Calculated properties

compound	system	theory	remark	result
bare m-HfO2(-111) surface	surface Hf atom (bonded to 5 O, and to 2 F of the adsorbate; 0.4 Å below the adsorbate-free surface's top heavy atom) beside reacted XeF2 (split into Xe (on Hf) and 2 × F (on Hf)), θ = 0.76 nm⁻²	PBEsol ΔSCF on r2SCAN+rVV10 geometries	its lab check passed, but had no case like this; other products may be lower; less sure for a transition metal in a compound	core-level Hf 4f7/2 binding-energy shift (relative to the substrate's own line) 0.04 eV
fluorinated m-ZrO2(001), 7.5 bridging F nm⁻², after an uptake of 5.6 HF nm⁻²	1.07 nm² slab cell	RPBE//r2SCAN+rVV10	a rebuilt layer, which a real surface needn't reach	shift of the vacuum level from the unmodified surface (against the potential deep in the slab) -0.03 eV
reaction Ni(EtCp)2* → Ni(cyclo[C(CHCH3)CHCHCHCH])(EtCp)* + H* on Ni(111)	-	rev-vdW-DF2	this method puts whole depositions too far uphill	reaction energy (each species adsorbed separately) -1.76 eV
bare TiO2-terminated tetragonal SrTiO3(001)	etch step CH3Cl(g) → CH3 (on 1 O) + Cl (on 1 Ti) (CH3Cl breaking its C-Cl bond), 1.21 nm² slab cell	r2SCAN+rVV10	-	Cl-C distance at the transition state (a bond that the reaction breaks) 2.34 Å; lower bound on the transition state's imaginary frequency 521 cm-1
amorphous phase of InGaZnO4 (270 K/ps quench)	Ga atom (neighbours O at 1.88, 1.88, 1.97 and 2.02 Å; H at 1.79 Å; nearest metal Zn at 2.94 Å; 1.53 Å from the defect) at an O vacancy holding one H (charge +1; as H on metal; the missing O was bonded to 2 In and 1 Ga; nearest metals Ga at 1.5 Å, In at 2.2 Å, In at 2.7 Å, Ga at 3.5 Å and Ga at 3.6 Å)	HSE06 ΔSCF on r2SCAN geometries	not checked against measurements; a learned potential made the glass; without the cell's charged background, about 0.2 eV higher per unit of positive charge	core-level Ga 2p binding-energy shift (relative to its element's mean in the defect-free film) 0.33 eV
the gas-phase dissociative electron attachment e⁻ + IrI(CO) → IrI⁻ + CO	-	r2SCAN-D4//ωB97X-D3(BJ)	not checked against measurements; a ground state's spin is unsure	thermochemical threshold energy at 0 K 0.79 eV
wurtzite ZnO	(0001) film at -1% biaxial strain, single domain	r2SCAN+rVV10	-	clamped-ion piezoelectric constant e33 -0.71 C/m²; internal-strain part of the piezoelectric constant e33 1.92 C/m²; clamped-ion elastic constant C33 331 GPa
clean Cu(110) surface after uptake of 2.8 Cl atoms/nm²	reaction Cl(g) → Cl(surface), 0.72 nm² slab cell	r2SCAN+rVV10	this method missed its lab check	mean reaction energy (from zero up to this coverage) -3.87 eV